Compound & Symmetry & Case & Method & Best-to-worst-axis S²σ ratio at 300 K from AMSET, at the hole concentration that maximises the best-axis S²σ & Peak p-type ZT at 300 K with an assumed lattice thermal conductivity \\
\hline
Sn3AgPt2Th2Tm & P3m1 & temperature: 300, carriers: holes, doping: 19 & r2SCAN & 1.2 & 1.13 \\